## Cu at the Σ13 (31-40)[0001] symmetric tilt grain boundary in hcp Ru, substituting for Ru 3.2 Å from the boundary plane, one solute atom per 0.83 nm²
r²SCAN results
remark: this method missed its lab check
dopant or impurity segregation energy, bulk Ru substitutional site as zero (negative if trapped): -0.23 eV